r2SCAN predicts that the (11-20) facet of Al2O3 [R3m, rhombohedral] (9.1 Å slab) has an ionization potential of 7.0 eV.
Measurements on SnO (P4/nmm) find an ionisation energy of 4.65 eV (film, p-type, measured in air, photoelectron spectroscopy in air). rev-vdW-DF2 predicts that a nanosheet of α-SnO [P4/nmm, tetragonal] (number of layers: 1) has an ionization potential of 5.6 eV.
PBE0@PBE predicts that the (010) facet of Al3P2As [Imm2, orthorhombic] (5.9 Å slab) has an ionization potential of 6.2 eV.
r2SCAN predicts that the (100) facet of In2AlP2As [Imm2, orthorhombic] (6.2 Å slab) has an ionization potential of 5.6 eV.
r²SCAN+D3(BJ) predicts that a nanosheet of Sn2S3Se [Pmn2_1, orthorhombic] (layer count 2) (remark: doubtful) has an ionization potential of 6.4 eV.
HSE06 gives a thin film exposing the (110) face of HgSe (approximately 9 Å thick, with Te on the outermost Se sites) an ionization potential of 5.2 eV.
PBEsol gives the (100) facet of CsCuCl2Br [Cmcm, orthorhombic] (7.2 Å slab) an ionization potential of 5.4 eV.
PBE predicts that the (010) facet of Cd2ZnS2Se [Imm2, orthorhombic] (4.1 Å slab) has an ionization potential of 5.6 eV.